Formula & Symmetry & Functional & Magnetic moment per atom [μB/atom] \\
\hline
AgGdGe & P$\bar{6}$2m, no. 189 & vdW-DF2 & 2.3 \\
Tl2CeP2S7 & P21/c & PBE & 0.0 \\